{"compound": "LuI3 (lutetium iodide)", "space_group": "#176", "experiment": "LuI3 (R-3): band gap 4.2 eV", "method": "HSEsol", "computed direct gap E_g,dir [eV]": 3.178}
{"compound": "Co1 Fe3 N4", "space_group": "#215", "system": "+0.5% biaxial strain parallel to (001)", "method": "PET-OMat-S (machine-learned potential)", "elastic strain energy [meV atom⁻¹]": 0.264, "average in-plane stress (tensile positive) [GPa]": 0.935}
{"compound": "B2 Mn1 O6 Sr1", "space_group": "#148", "system": "120° spin spiral", "method": "WC", "computed bandgap [eV]": 1.9}
{"compound": "Al1 Hf3 P1", "space_group": "#63", "method": "HSE06 hybrid DFT", "volume [Å³/atom]": 20}
{"compound": "Al2 Mg2 Tl1", "space_group": "#10", "method": "PET-MAD-S 1.6 (machine-learned potential)", "volume [Å³/atom]": 21}
{"compound": "Hg2CuTi-type Ti2FeGa", "system": "-1.2% [111] uniaxial strain", "method": "SCAN", "electronic DOS in a window of about ±0.2 eV centered on the Fermi energy [states/eV per atom]": 1.606, "mean carrier speed at the Fermi energy [10⁵ m/s]": 1.536}
{"compound": "Ti4CuAl", "space_group": "P4/mmm", "system": "+1.5% biaxial strain in the (110) plane, other dimensions held", "method": "LDA (VWN)", "electronic DOS in a window of about ±0.2 eV centered on the Fermi energy [states/eV per atom]": 0.946}
{"compound": "Au1 Li4 Mn1", "space_group": "#65", "method": "HSE06 hybrid DFT", "remark": "not the ground state", "computed bandgap [eV]": 0.0}
{"compound": "Cr1 Pt1", "space_group": "#51", "method": "r2SCAN meta-GGA", "remark": "not the ground state; doubtful", "enthalpy of formation [eV per atom]": 0.0}
{"compound": "Bi1 In2 Se1", "space_group": "#166", "method": "r2SCAN meta-GGA", "volume [Å³/atom]": 28}
{"compound": "Cu3 Fe1", "space_group": "#139", "method": "DFT (PBEsol)", "total magnetic moment per atom [μ_B/atom]": 0.7}
{"compound": "MgVRh2", "space_group": "Fm-3m", "method": "LAK", "enthalpy of formation [eV per atom]": -0.5}
{"compound": "Pb4 S3 Se2 Sn1", "space_group": "#139", "method": "PET-OMat-S (machine-learned potential)", "G_H [GPa]": 24.04, "Young's modulus E in the Hill approximation [GPa]": 61.83, "C11 [GPa]": 79.10, "C12 [GPa]": 51.02, "C13 [GPa]": 13.96, "C33 [GPa]": 116.8}
{"compound": "Cs4Pb2Cl4IBr3", "space_group": "Amm2", "method": "HSE06 hybrid DFT", "average electron effective mass [m_0]": 0.33}
{"compound": "Ac1 In1 O1 Te2", "space_group": "#129", "method": "DFT (PBEsol)", "computed bandgap [eV]": 0.2}
{"compound": "CsTaCl6 (cesium hexachlorotantalate)", "space_group": "#216", "method": "PET-OMat-S (machine-learned potential)", "remark": "without LO-TO splitting", "maximum zone-center phonon frequency (no LO-TO splitting) [cm^-1]": 359}